First-principles data

monoclinic HfO2 (P21/c), Lu on Hf's site next to Lu on Hf's site, charge -1, spin 1/2, about C1 symmetry, nucleus: O with 1 Hf at 2.10 Å and 2 Lu at 2.23 to 2.30 Å, with the most spin
functional: DFT-HSE06
remark: this charge is never the stable one
oxygen-17 hyperfine interaction tensor eigenvalue closest to zero: 79.8 MHz
¹⁷O A-tensor eigenvalue of intermediate magnitude: 79.9 MHz
¹⁷O principal hyperfine coupling constant (largest in magnitude): -287 MHz
A_iso^core(¹⁷O): 103 MHz